r²SCAN+rVV10 predicts that β-Si3N4(10-10) with 4.5 NH2 and 4.5 NH per nm², after replacing 0.8 NH2 per nm² by Br (1.32 nm² cell) has a number of broken back bonds in the cell of 0. DLPNO-CCSD(T)/CBS//B3LYP-D4 plus ωB97M-V/SMD solvation gives the aqueous cleavage of the Si-O bond of SiF3-OSiH3 (a cluster model of SiO2) by acid hydrolysis with H3O⁺ (no further explicit waters, etchant at 1 mol/L, associative path) (remark: this method missed its lab check; with so few waters the barrier may be far off) a Gibbs energy barrier at 25 °C (largest rise from the reactants or any minimum reached first) of 115.1 kJ/mol and a log10 of the Eyring rate per bond in s⁻¹ (25 °C, 1 mol/L of etchant) of -7.4.